compound	symmetry	system	functional	remark	specific surface energy [J/m2]
(110) L10 NiCu surface	P4/mmm	film thickness 7.0 Å	MACE-MPA-0 (machine-learned potential)	-	1.84
(11$\bar{2}$0) trigonal PtSeTe surface	P3m1	film thickness 5.9 Å	PBE	doubtful: it includes the strain energy of another functional's geometry	0.66
Li4RhH4	I4/m	(001) surface, 4.1 Å film	SevenNet-0 (machine-learned potential)	-	0.46
(110) cubic ReTe$_{2}$ surface	Pa$\bar{3}$	film thickness 4.6 Å	PBEsol	-	0.82